{"compound": "Nb4TiTa4", "space_group": "Fmmm", "method": "PET-MAD-S 1.6 (machine-learned potential)", "transverse acoustic velocity vT in polycrystalline form [km/s]": 1.252, "Debye temperature (elastic) [K]": 161.3}
{"compound": "V3Pd6Cu2Ag", "space_group": "Cmmm", "method": "PET-MAD-S 1.6 (machine-learned potential)", "transverse acoustic velocity vT in polycrystalline form [km/s]": 2.543, "Debye temperature (elastic) [K]": 349.5}
{"compound": "Ni2CuPt6WMo2", "space_group": "Cmmm", "method": "EAM (force field)", "transverse acoustic velocity vT in polycrystalline form [km/s]": 1.587, "Debye temperature (elastic) [K]": 219.9}
{"compound": "Ga8Ni3CoBa4", "space_group": "Cm", "method": "PET-OMat-S (machine-learned potential)", "transverse acoustic velocity vT in polycrystalline form [km/s]": 1.825, "Debye temperature (elastic) [K]": 214.9}
{"compound": "Pb2ZrSnO6", "space_group": "R3", "method": "DFT-r2SCAN", "transverse acoustic velocity vT in polycrystalline form [km/s]": 2.810, "Debye temperature (elastic) [K]": 385.4}
{"compound": "In4Ag4Te3Se5", "space_group": "P1", "method": "PET-OMat-S (machine-learned potential)", "transverse acoustic velocity vT in polycrystalline form [km/s]": 1.542, "Debye temperature (elastic) [K]": 164.0}
{"compound": "Ga2AlInP3As", "space_group": "Pm", "method": "DFT-HSE06", "transverse acoustic velocity vT in polycrystalline form [km/s]": 3.322, "Debye temperature (elastic) [K]": 390.8}
{"compound": "Al3Ag2Cu2", "space_group": "P1", "method": "EAM (force field)", "transverse acoustic velocity vT in polycrystalline form [km/s]": 2.412, "Debye temperature (elastic) [K]": 323.7}
{"compound": "Al3InAs3Sb", "space_group": "R3m", "method": "DFT-PBEsol", "transverse acoustic velocity vT in polycrystalline form [km/s]": 2.724, "Debye temperature (elastic) [K]": 305.9}
{"compound": "Ba6MgPbO2", "space_group": "Fm-3m", "method": "SevenNet-0 (machine-learned potential)", "transverse acoustic velocity vT in polycrystalline form [km/s]": 1.626, "Debye temperature (elastic) [K]": 166.1}
{"compound": "RhNiF6", "space_group": "P312", "method": "DFT-PBEsol", "transverse acoustic velocity vT in polycrystalline form [km/s]": 2.897, "Debye temperature (elastic) [K]": 429.8}
{"compound": "LuCuCoAsP", "space_group": "C2221", "method": "SevenNet-l3i5 (machine-learned potential)", "remark": "doubtful: it relaxed to a cell whose proportions differ from the given one's by over 8%", "transverse acoustic velocity vT in polycrystalline form [km/s]": 1.479, "Debye temperature (elastic) [K]": 201.8}
{"compound": "Bi2AgCu3O8", "space_group": "P-1", "method": "SevenNet-0 (machine-learned potential)", "transverse acoustic velocity vT in polycrystalline form [km/s]": 2.122, "Debye temperature (elastic) [K]": 307.8}
{"compound": "Fe6Co2PdPtNi2", "space_group": "Cm", "method": "PET-OMat-S (machine-learned potential)", "transverse acoustic velocity vT in polycrystalline form [km/s]": 2.522, "Debye temperature (elastic) [K]": 365.4}
{"compound": "Mg3Zn2SSe4", "space_group": "C2", "method": "PET-MAD-S 1.6 (machine-learned potential)", "transverse acoustic velocity vT in polycrystalline form [km/s]": 2.425, "Debye temperature (elastic) [K]": 279.9}
{"compound": "KAlSeS", "space_group": "C2", "method": "PET-OMat-S (machine-learned potential)", "transverse acoustic velocity vT in polycrystalline form [km/s]": 1.746, "Debye temperature (elastic) [K]": 186.7}
{"compound": "CoCu8", "space_group": "I4/mmm", "method": "DFT-PBEsol", "transverse acoustic velocity vT in polycrystalline form [km/s]": 2.562, "Debye temperature (elastic) [K]": 382.8}
{"compound": "La4YAl3O12", "space_group": "P-1", "method": "MACE-MPA-0 (machine-learned potential)", "transverse acoustic velocity vT in polycrystalline form [km/s]": 3.673, "Debye temperature (elastic) [K]": 527.7}
{"compound": "Hg2SeS", "space_group": "Cm", "method": "MACE-MPA-0 (machine-learned potential)", "transverse acoustic velocity vT in polycrystalline form [km/s]": 1.320, "Debye temperature (elastic) [K]": 144.0}
{"compound": "Pd5Ag2CuAuSn3", "space_group": "Cm", "method": "PET-MAD-S 1.6 (machine-learned potential)", "transverse acoustic velocity vT in polycrystalline form [km/s]": 1.448, "Debye temperature (elastic) [K]": 190.3}
{"compound": "Y6AsBi2Sb3", "space_group": "C2", "method": "SevenNet-l3i5 (machine-learned potential)", "transverse acoustic velocity vT in polycrystalline form [km/s]": 2.038, "Debye temperature (elastic) [K]": 218.7}
{"compound": "Mg2TeS", "space_group": "Cmmm", "method": "DFT-r2SCAN", "remark": "doubtful: two programs disagree under PBEsol", "transverse acoustic velocity vT in polycrystalline form [km/s]": 2.102, "Debye temperature (elastic) [K]": 229.8}
{"compound": "Ir4Sb4SeS3", "space_group": "R3", "method": "PET-OMAD-S (machine-learned potential)", "transverse acoustic velocity vT in polycrystalline form [km/s]": 2.841, "Debye temperature (elastic) [K]": 354.5}
{"compound": "W6Mo2Ta", "space_group": "Imm2", "method": "EAM (force field)", "transverse acoustic velocity vT in polycrystalline form [km/s]": 2.830, "Debye temperature (elastic) [K]": 372.7}
{"compound": "GaAl5Cu2Ir8", "space_group": "Amm2", "method": "PET-OMAD-S (machine-learned potential)", "transverse acoustic velocity vT in polycrystalline form [km/s]": 2.644, "Debye temperature (elastic) [K]": 372.2}
{"compound": "Tl3Rb6AsP2", "space_group": "C2", "method": "DFT-r2SCAN", "transverse acoustic velocity vT in polycrystalline form [km/s]": 1.254, "Debye temperature (elastic) [K]": 123.5}
{"compound": "Ru9Zr2HfC3", "space_group": "P-3m1", "method": "SevenNet-l3i5 (machine-learned potential)", "transverse acoustic velocity vT in polycrystalline form [km/s]": 2.686, "Debye temperature (elastic) [K]": 376.0}
{"compound": "Ti3NbZr2Ge2Si", "space_group": "Amm2", "method": "PET-MAD-S 1.6 (machine-learned potential)", "transverse acoustic velocity vT in polycrystalline form [km/s]": 3.402, "Debye temperature (elastic) [K]": 434.1}
{"compound": "Pt3PdFe", "space_group": "Cm", "method": "MACE-MPA-0 (machine-learned potential)", "transverse acoustic velocity vT in polycrystalline form [km/s]": 2.179, "Debye temperature (elastic) [K]": 295.4}
{"compound": "Zn2Ir2YLaCa2", "space_group": "C2", "method": "SevenNet-l3i5 (machine-learned potential)", "transverse acoustic velocity vT in polycrystalline form [km/s]": 1.697, "Debye temperature (elastic) [K]": 196.4}
{"compound": "Li6P2Te7Se", "space_group": "Pm", "method": "DFT-r2SCAN", "transverse acoustic velocity vT in polycrystalline form [km/s]": 1.441, "Debye temperature (elastic) [K]": 156.4}
{"compound": "In4MgLiSr6", "space_group": "C2/m", "method": "DFT-PBEsol", "transverse acoustic velocity vT in polycrystalline form [km/s]": 1.970, "Debye temperature (elastic) [K]": 203.1}